Crystal & Space group & Case & Functional & Remark & Result \\
\hline
Ti$_{3}$Mo$_{2}$Zn & P4/mmm & (101) facet, 12.0 Å film & AM05 & - & work function 2.93 eV \\
La2BiTe & I41/amd & neutral La interstitial, 32-atom cell, from the pure elements & rMS-RPBEl & doubtful: it includes the strain energy of another functional's geometry & formation energy 3.68 eV \\
CaCu$_{4}$In & F-43m & neutral antisite Ca on the In sublattice, 24-atom cell & HSE12 & - & density of states within about 0.4 eV of the Fermi level 0.269 states/eV per atom \\
SrCaCu4Al6 & P6/mmm & - & PBEsol+D3(BJ) & - & calculated band gap 0.00 eV \\
V$_{6}$BC$_{3}$ & C2/m & - & r²SCAN & - & formation energy -0.54 eV per atom \\
CaIrO3 & Cmcm & - & MS2 & - & density of states within about 0.4 eV of the Fermi level 0.355 states/eV per atom; spin polarisation near the Fermi level -32.08 %; largest spin moment on one atom 0.605 μB \\
Ba$_{2}$Zr$_{2}$O$_{5}$ & P4/mmm & - & HSE & - & calculated widest gap near the Fermi level 2.526 eV \\
InSnI3 & R-3 & neutral In vacancy, 30-atom cell & HSE & - & calculated widest gap near the Fermi level 1.971 eV; calculated gap between filled and empty levels 0.000 eV \\
Ta$_{5}$S$_{8}$ & - & 2D slab & vdW-DF2 & - & calculated gap between filled and empty levels 0.000 eV \\
KZnP & - & thin (11-20)-oriented layer, about 8 Å thick & DFT-LDA & - & electron affinity 2.73 eV \\
ordered Hf$_{0.25}$Ti$_{0.75}$C & Cmce & - & GGA-PBEsol & - & formation energy -0.41 eV per atom \\
MnP-type vanadium monosulfide & - & (110) facet, 5.5 Å film & r²SCAN & doubtful & mean distance to the nearest neighbour 2.346 Å; distance between the film's outermost nuclei 6.136 Å; shortest distance between two atoms 2.309 Å \\
CdSn$_{7}$O$_{8}$ & Pmm2 & 2D slab, 2 layers & r²SCAN & doubtful & ionization energy 4.81 eV \\
HfNi$_{4}$Si$_{2}$ & P4$_{2}$/mnm & neutral antisite Ni on the Si sublattice, 28-atom cell, from the pure elements & PET-OMat-S (machine-learned potential) & - & formation energy 1.81 eV \\
pyrochlore indium disilicate & - & - & GGA-PBEsol & - & bulk modulus 248 GPa \\
HfRhP & P31m & neutral antisite Rh on the Hf sublattice, 27-atom cell & v2-sregTM & - & density of states within about 0.4 eV of the Fermi level 0.518 states/eV per atom \\